Calculations on the gas-phase protolysis SiClF(CH3)2 + HF → SiClF2CH3 + CH4 with ωB97M-V//ωB97X-D3(BJ) yield an Eckart κ(T) for the highest transition state at T = 100 °C of 1.8, an Eckart κ(T) for the highest transition state at T = 200 °C of 1.4, an Eckart κ(T) for the highest transition state at T = 300 °C of 1.3 and an Eckart κ(T) for the highest transition state at T = 400 °C of 1.2.
With ωB97M-V//ωB97X-D3(BJ), we obtain for the gas-phase formation of NbBr₄I and SiH₂BrI from NbBr₅ and SiH₂I₂ via ligand exchange an Eckart κ(T) for the highest transition state at T = 100 °C of 1, an Eckart κ(T) for the highest transition state at T = 200 °C of 1, an Eckart κ(T) for the highest transition state at T = 300 °C of 1 and an Eckart κ(T) for the highest transition state at T = 400 °C of 1.